First-principles data

crystal, symmetry, functional, net magnetic moment [μB per atom]
Ni5Ru, No. 38, r²SCAN, 0.80